{"compound": "β-Si3N4", "system": "Al–C defect pair (AlSi–CN), charge +1, spin 1/2, on the N site with 3 Si at a mean 1.73 Å, about C1 symmetry, nucleus: Si with 3 N at 1.71 to 1.73 Å and 1 C at 1.93 Å, 1.93 Å from the atom with the most spin, the lower in isotropic coupling's size of 2 such", "method": "r²SCAN on HSE06 geometries", "remark": "the isotropic part lacks core polarization", "isotropic ²⁹Si hyperfine coupling a [MHz]": 8.49, "axial ²⁹Si hyperfine coupling b (A∥ = a + 2b) [MHz]": -2.10}